Within PBE, TiNbO4 [P-4m2] is found to have a volume of 10.6 Å³/atom.
Within PBEsol, Au3In2Sn [C2/m] is found to have a lattice constant a of 8.227 Å, a lattice constant b of 5.350 Å, a density of 12.45 g/cm³, a mean distance to the nearest neighbour of 2.734 Å and a β of the conventional cell of 112.4 °.
Within PBEsol, NaLiH2 [No. 123] (remark: without LO-TO splitting) is found to have a highest zone-center phonon of 1012 cm-1.
Within HSE06@PBE, BaSrCa2Sn2 [No. 31] (shear strain of +5.4% between the [001] and [100] directions) is found to have a calculated band gap of 0.61 eV.
Within PET-OMat-S+D3(BJ) (machine-learned potential), Sc2AlN3 [No. 139] (biaxial ε∥ = +1.2%, (110) plane) (remark: without LO-TO splitting) is found to have a highest zone-center phonon of 706 cm-1.
Ca2TiSnO6 [Pmm2] was studied in PBEsol (remark: doubtful: it includes the strain energy of another functional's geometry), where its formation energy equals -2.62 eV/atom.
BaCaF2Cl2 [No. 166] was studied in PBE, where its volume equals 24.9 Å³/atom.
Within PET-OMat-S (machine-learned potential), InCo [Pm-3m] is found to have a longitudinal speed of sound in a polycrystal of 4.383 km/s, a transverse speed of sound in a polycrystal of 2.189 km/s and an elastic Debye temperature of 294.9 K.
Within PET-OMat-S (machine-learned potential), TaWCN [No. 174] is found to have a volume of 11.5 Å³/atom.
TaZrC [No. 156] was studied in MACE-MPA-0 (machine-learned potential), where its volume equals 15.1 Å³/atom.
GaAlN2 [No. 160] was studied in PBE, where its shear modulus (Hill average) equals 110.8 GPa, its Young's modulus (Hill average) equals 276.4 GPa, its elastic constant C11 equals 365.9 GPa, its elastic constant C12 equals 108.0 GPa and its elastic constant C13 equals 74.66 GPa.
SnSi3 [No. 115] (cell parameters taken from GeSi3) was studied in PBE (remark: doubtful), where its density of states within about 0.2 eV of the Fermi level equals 0.023 states/eV per atom.